First-principles data

## an As vacancy near the interface of Al2O3 on In0.5Ga0.5As(110), 0.6 Å into the In0.5Ga0.5As from interface 1, the upper (110) face of In0.5Ga0.5As against Al2O3, at a site bonded to 1 Al + 2 Ga + 1 In
HSE06 results
remark: one site in one model
net spin moment (charge state +2): 1 μB
shortest distance across the vacancy, Ga-In (charge state +2): 3.69 Å
largest Hirshfeld spin of one atom, on In (charge state +2): 0.40 μB

## clean Ge(111)-2×2 adatom surface, reaction GeH3SiH3(g) → GeH2SiH3* + H* (dissociative adsorption; GeH2SiH3 goes to the Ge rest atom and H to the Ge adatom) at an adatom and the nearest rest atom (bare Ge and bare Ge), lateral cell area of 1.66 nm²
RPBE//r2SCAN+rVV10 results
remark: not checked against measurements
adsorption energy before reaction (negative if bound): 0.21 eV
reaction energy (from the separated reactants to the product): -0.33 eV

## Si(100)-2×1 surface saturated with H–Si–Si–NH2 dimers, all oriented the same way within a row, F atom (in CHF2; bonded to C; accepting an H bond from N; one of 2 alike) of reacted CF2 (turned into CHF2 (with H from the slab, on N)), adsorbate coverage of 0.85 per nm²
r2SCAN on r2SCAN+rVV10 geometries results
remark: other products may be lower
Bader charge of F (ground state): -0.67 e
Bader charge of F (with the core hole, counting its charge): 0.05 e
adsorbate's gain of Bader electrons with the core hole (which overstates the charge transfer): 0.36
range of the initial-state F 1s shifts over the like atoms (highest less lowest): 0.11 eV

## amorphous In-Ga mixed oxide with a molar In-to-Ga ratio of 1:1, O atom (bonded to 1 In and 3 Ga; to 1 In and 2 Ga without the defect; 3.71 Å from the defect) at an O vacancy holding one H (charge -1; as H on metal; the missing O was bonded to 3 In and 1 Ga; nearest metals Ga at 1.9 Å, In at 2.4 Å, In at 2.6 Å, In at 2.7 Å and In at 3.1 Å)
HSE06 on r2SCAN geometries results
remark: such values missed their lab check; a learned potential made the glass; it may ionize in a larger cell; metals trap two of the electrons, and in HSE06 such forms are almost never as stable as charge +1; includes a lasting rearrangement of the glass
quadrupole coupling C_Q of ¹⁷O: 5.35 MHz

## aqueous-phase Ge-H oxidation of GeH3-H by H2O2 with HF, one-step oxidation mechanism, with 3 additional explicit waters, etchant as a preformed complex at 1 M
LC-ωPBE-D3(BJ)/SMD//B3LYP-D4 results
remark: this method missed its lab check; the change with temperature is unreliable; B3LYP-D4 and ωB97M-V disagree, so the saddle may be misplaced; ωB97M-V's barriers for Ge and SiGe are far above those from measured etch rates
log10 of the Eyring rate per bond in s⁻¹ (80 °C, 1 mol/L of preassociated etchant): -13.9

## 4H-SiC, (Si_C–N_C) defect complex, 4H polytype, charge -1, on the C site with 4 Si at 1.89 Å and the C site with 4 Si at 1.88 to 1.90 Å, atom: Si with 4 Si at 2.16 to 2.21 Å, part of the defect
PBEsol ΔSCF on r2SCAN geometries results
remark: such values missed their lab check; the frozen core may make Si's shifts 10 to 20% too large
core-level Si 2p binding-energy shift (relative to the mean over Si's sites in the perfect crystal): -3.12 eV

## Al(CH3)Cp adsorbed on Al-terminated NiAl(100)
rev-vdW-DF2 results
remark: this method missed its lab check; an adsorbate's ring lies on the surface, and has nearly left its metal
formation energy (against Al(s), CH4(g) and H2(g)): 4.30 eV

## clean (100)-oriented tungsten surface, one impact of a neutral 15 eV He atom, θ = 0° from the surface normal, impact parameters b1 = 1.86 Å and b2 = 1.91 Å (both top-layer W), T_slab = 0 K, depth = 0 at the topmost host atom, negative above
r2SCAN molecular dynamics results
remark: one trajectory, not a mean
distance from the projectile to its nearest atom (at 16.6 fs): 1.30 Å
distance from the projectile to its nearest atom (at 20.2 fs): 1.47 Å
distance from the projectile to its nearest atom (at 23 fs): 1.17 Å
distance from the projectile to its nearest atom (at 51.5 fs): 1.44 Å
distance from the projectile to its nearest atom (at 115.7 fs): 1.65 Å
distance from the projectile to its nearest atom (at 178.3 fs): 1.57 Å

## diamond(100)-(2×1), with one H on each dimer atom, after adsorbing 1.0 O per nm², removal of one surface atom as CO(g), A = 1.01 nm² per surface cell
rev-vdW-DF2//r2SCAN+rVV10 results
remark: not checked against measurements; a rebuilt layer, which a real surface needn't reach; an upper bound
removal energy (at the easiest site found, with any ligands taken from the surface): 4.39 eV

## AlN (P63mc) with Ge on 2.78% of the Al sites (1.3×10²¹ cm⁻³), periodic array of neutral dopants, at the undoped r2SCAN lattice, no spin-orbit coupling
LAK on r2SCAN geometries results
remark: not checked against measurements; the conduction band edge is ill-defined
shift on doping of the lowest level into which the conduction band edge splits (minority spin): -0.542 eV
spectral weight of the lowest level into which the conduction band edge splits (minority spin): 53 %
shift on doping of the second-lowest level into which the conduction band edge splits (minority spin): 0.437 eV
spectral weight of the second-lowest level into which the conduction band edge splits (minority spin): 46 %

## the aqueous cleavage of the Si-Ge bond of SiF3-Ge(GeH3)3 (a cluster model of SiGe) by water, 3 further explicit waters, in pure water, associative path
r2SCAN-D4/SMD//B3LYP-D4 results
remark: this method missed its lab check
Gibbs energy of the reactant complex relative to the separated reactants (25 °C): 23.1 kJ/mol
Gibbs energy of the first transition state relative to the separated reactants (Si-O forms and H transfer, 25 °C): 52.0 kJ/mol
Gibbs energy of the first intermediate relative to the separated reactants (adduct, 25 °C): 9.7 kJ/mol
Gibbs energy of the second transition state relative to the separated reactants (Si-Ge breaks, 25 °C): 64.7 kJ/mol
Gibbs energy of the second intermediate relative to the separated reactants (with the bond broken and a new group on the center, 25 °C): 39.1 kJ/mol
Gibbs energy of the product complex relative to the separated reactants (25 °C): -63.0 kJ/mol

## Si-centred dangling bond with mixed Si₂O back-bonding near SiO2 on Si-strained Si0.75Ge0.25(001), 0.7 Å into the Si0.75Ge0.25 from interface 2, total charge 0, reaction: Si• + H2O → Si-OH + H
HISS + transition-state theory with a kT/h prefactor results
remark: one path at one site in one model; the bonds that change differ from those named; the released atom ends up bonded, not free; an end point may not be fully relaxed; only one step of a longer route, starting from an intermediate; not checked against measurements
log10 of the zero-point-corrected reverse rate per second (at 125 °C): -1.4
log10 of the zero-point-corrected reverse rate per second (at 400 °C): 4.7

## C at the Si site near the interface of nitrided SiO2 over 4H-SiC(11-20), 0.9 Å into the 4H-SiC from interface 1, at a site bonded to 1 C + 2 N + 1 O
HSE06 results
remark: one site in one model; shallow levels aren't counted
stable charge with the Fermi level at the VBM of 4H-SiC: 1 e
stable charge with the Fermi level at the CBM of 4H-SiC: 0.00 e

## restructured low-cristobalite SiO2(101) carrying NH2, after uptake of 0.6 HCl nm⁻², A = 1.63 nm² per surface cell
HSE06//r2SCAN+rVV10 results
remark: the surface is metastable, as it has a lower form
highest occupied level of the slab's upper half (relative to vacuum): -6.68 eV
lowest unoccupied level of the slab's upper half (relative to vacuum): -1.21 eV

## bare Mo(110) facet, reaction Mo(CO)6 → Mo(CO)5* + CO* (dissociative adsorption), lateral cell area of 1.12 nm²
RPBE//r2SCAN+rVV10 results
remark: r2SCAN+rVV10 missed its lab check on barriers; a higher saddle may lie on the way; the saddle covers only a later part of the step; the saddle covers only part of the step
reverse barrier: 0.26 eV

## cubic In2O3, (N_O–Ga_In) defect complex, charge +2, spin 1/2, on the In site with 6 O at a mean 2.19 Å, about C1 symmetry, nucleus: In with 5 O at 2.10 to 2.17 Å, 3.04 Å from the atom with the most spin
HSE06 results
quadrupole coupling eQVzz/h of ¹¹⁵In: 328 MHz
field-gradient asymmetry η: 0.17
net spin on the atom (in its Voronoi cell): 0.010 electrons
net s spin on the atom (in its PAW sphere): -0.001 electrons
net p spin on the atom (in its PAW sphere): 0.002 electrons
net d spin on the atom (in its PAW sphere): 0.003 electrons

## formation of Ni(SiClF2)Cl from NiCl2 and SiF2 via gas-phase insertion
transition-state theory with Eckart tunneling on CCSD(T)//ωB97X-D3(BJ) results
remark: the same calculation in ωB97M-V missed its lab check on rates; in ωB97M-V at 300 °C it's limited by collisions, so only an upper bound; needs a change of spin, so may be far slower; overstated, as the saddle lies below the reactants; may be far slower at low pressure; its basis overbinds saddles with such heavy atoms, so the barrier is probably too low
log10 of the rate constant in cm³ molecule⁻¹ s⁻¹ (100 °C, triplet path, high-pressure limit): -9.5
log10 of the rate constant in cm³ molecule⁻¹ s⁻¹ (200 °C, triplet path, high-pressure limit): -9.4
log10 of the rate constant in cm³ molecule⁻¹ s⁻¹ (300 °C, triplet path, high-pressure limit): -9.4
log10 of the rate constant in cm³ molecule⁻¹ s⁻¹ (400 °C, triplet path, high-pressure limit): -9.4

## hexagonal WC [P-6m2], La impurity, rich limits from the elemental reference phases or the onset of spontaneous vacancy formation, neglecting secondary compound phases
PBEsol on r2SCAN geometries results
remark: the same calculation in r2SCAN missed its lab check; may not be converged with the cell's size; this route is in doubt
equilibrium activation energy of diffusion by W vacancies, from its most stable site (W-rich): 9.49 eV
equilibrium activation energy of diffusion by W vacancies, from its most stable site (C-rich): 9.00 eV

## α-Al2O3 [R-3c], (H_i–Zr_Al) defect complex, charge +1, spin 1/2, about C1 symmetry, nucleus: O with 3 Al at 1.85 to 1.98 Å, 1 Zr at 2.01 Å and 1 H at 2.07 Å, 2.07 Å from the atom with the most spin, mean of 2 alike
HSE06 results
remark: this charge is never the stable one
net p spin on the atom (in its PAW sphere): 0.029 electrons

## Cu(iPr-amd) + NH2 → Cu(CH3CH(CH3)NC(CH3)NC(CH3)CH3) + NH3 (gas-phase abstraction), iPr-amd: N,N'-diisopropylacetamidinate
transition-state theory with Eckart tunneling on ωB97M-V//ωB97X-D3(BJ) results
remark: not checked against measurements; in ωB97M-V at 300 °C it's limited by collisions, so only an upper bound; overstated, as the saddle lies below the reactants
log10 of the rate constant in cm³ molecule⁻¹ s⁻¹ (100 °C, high-pressure limit): -9.2
log10 of the rate constant in cm³ molecule⁻¹ s⁻¹ (200 °C, high-pressure limit): -9.2
log10 of the rate constant in cm³ molecule⁻¹ s⁻¹ (300 °C, high-pressure limit): -9.1
log10 of the rate constant in cm³ molecule⁻¹ s⁻¹ (400 °C, high-pressure limit): -9.1

## monoclinic Ga2O3 [C2/m], β-Ga2O3 structure, b < c < a, β = 104°, uniaxial strain perpendicular to (010), in-plane lattice parameters fixed
PBEsol results
remark: past the first instability in r2SCAN
true tensile stress (at 24% tensile strain): 31.3 GPa

## additional yttrium atom in the amorphous AlN matrix, charge q = +1, EF − E_VBM = Eg/2, mean of the per-cell minimum-energy sites
HSE06 on r2SCAN geometries results
remark: not checked against measurements; a learned potential made the glass
solution energy (against a free Y atom): -4.70 eV

## amorphous In-Zn mixed oxide with a molar In-to-Zn ratio of 2:1, In atom (bonded to 5 O and 1 H; to 6 O without the defect; 1.99 Å from the defect) at an O vacancy holding one H (charge +1; as H on metal; the missing O was bonded to 4 In; nearest metals In at 1.9 Å, In at 2.1 Å, In at 2.4 Å, In at 2.6 Å and In at 3.3 Å)
r2SCAN results
remark: not checked against measurements; a learned potential made the glass; without the cell's charged background, about 0.2 eV higher per unit of positive charge; with the core hole its sign may differ
initial-state In 1s binding-energy shift (relative to its element's mean in the defect-free film): -0.29 eV
initial-state In 1s binding-energy shift (relative to the same atom without the defect): 0.47 eV

## the aqueous cleavage of the Si-O bond of Si(CH3)(OH)2-OSiH3 (a cluster model of a low-k organosilicate) by water, 2 further explicit waters, in pure water, associative path
LC-ωPBE-D3(BJ)/SMD//B3LYP-D4 results
remark: this method missed its lab check; the change with temperature is unreliable
log10 of the Eyring rate per bond in s⁻¹ (80 °C, in pure water): -6.0
log10 of the Eyring rate per bond in s⁻¹ (160 °C, in pure water): -4.4

## hydroxylated hexagonal La2O3(0001), with 10.0 OH per nm², surface O atom (bonded to H and 2 La; 0.2 Å above the adsorbate-free surface's top heavy atom) beside reacted XeF2 (split into Xe (with no bond to the surface) and 2 × F (on La)), coverage 0.83 per nm²
r2SCAN ΔSCF on r2SCAN+rVV10 geometries results
remark: its lab check passed, but had no case like this; one of several forms of this termination; the surface is metastable, as it has a lower form; the substrate's O line converged slowly; other products may be lower; a little less sure, as it converged slowly
core-level O 1s binding-energy shift (relative to the substrate's own line): 2.02 eV
final-state (screening) part of the O 1s shift (relative to the substrate's own line): 1.43 eV

## bare monoclinic-phase HfO2 (001) substrate, surface Hf atom (bonded to 6 O, and to O of the adsorbate; 1.1 Å below the adsorbate-free surface's top heavy atom) beside intact adsorbed Si(OEt)4, adsorbate coverage of 0.95 per nm²
r2SCAN ΔSCF on r2SCAN+rVV10 geometries results
remark: its lab check passed, but had no case like this; the surface is metastable, as it has a lower form; partly dissociated, with a bond stretched by over 18%; its calibration, in a metal, may not carry over; at best metastable, as a reacted form is lower; less sure for a transition metal in a compound
core-level Hf 4f7/2 binding energy (from the vacuum level of the adsorbate-free surface, calibrated to one measured line): 22.45 eV

## Hf0.5Zr0.5O2 with the antipolar Pbca structure, εxx = εyy = -2% referred to the polar phase's (011) plane, this phase's own lowest-energy orientation, one SQS realization, Hf16Zr16O64
LDA results
remark: not checked against measurements
shortest edge of the pseudocubic cell: 4.978 Å
middle edge of the pseudocubic cell: 5.009 Å
longest edge of the pseudocubic cell: 5.094 Å

## a Ga vacancy near the interface of Al2SiO5 on GaN(0001), 0.8 Å into the GaN from interface 1, the Ga face, (0001), of GaN against Al2SiO5, at a site bonded to 3 N + 1 O, Fermi level at the VBM of GaN, against α-Ga
HISS results
remark: one site in one model; the defect moves or rebonds away from this site; includes a wider rearrangement of the stack; not converged with the cell's size; a hybrid's energy for a metal is a doubtful reference; not checked against measurements
formation energy (charge +4): 2.18 eV
formation energy (charge +3): 2.77 eV
formation energy (charge +2): 4.56 eV

## the aqueous cleavage of the Si-O bond of Si(OH)3-OH by water, 2 further explicit waters, in pure water, associative path
PBE0-D3(BJ)/SMD//B3LYP-D4 results
remark: this method missed its lab check
Gibbs energy barrier at 25 °C (largest rise from the reactants or any minimum reached first): 91.2 kJ/mol
log10 of the Eyring rate per bond in s⁻¹ (25 °C, in pure water): -3.2

## bare a-InGaZnO4, etch step F2(g) → F (on 1 O) + F (on 2 Zn) (F2 breaking its F-F bond), 1.16 nm² slab model
r2SCAN+rVV10 results
remark: one patch of a glass that a learned potential made
zero-point correction to the adsorption energy before reaction: 0.02 eV

## Co at the Σ5 (001) twist grain boundary in fcc Cu, substituting for Cu, 1.56 solute atoms per nm²
LDA + Landauer transport results
remark: the same calculation in r2SCAN missed its lab check on pure metals' clean boundaries; the functionals differ widely on the added resistance; what a magnetic solute adds depends strongly on the functional; may not be converged
specific resistance added to the clean boundary's: 0.111 fΩ m²
specific resistance: 0.271 fΩ m²
mean electron reflection probability: 23.1 %
Landauer conductance per area: 0.8540 ×10¹⁵ S/m²

## zinc-blende GaAs [F-43m], Be on Ga's site next to O on As's site, charge 0, C3v symmetry
PBEsol at r2SCAN's lattice results
mean distance from O to 3 Ga neighbours (for the defect's O, 64-site cell, one k-point): 2.011 Å
mean distance from Be to 3 As neighbours (for the defect's Be, 64-site cell, one k-point): 2.208 Å